Calculated properties

With r2SCAN+U, we obtain for Mg10Mn2V3O15 (magnesium manganese vanadium oxide) [Cm, no. 8] a Young modulus of 285 GPa.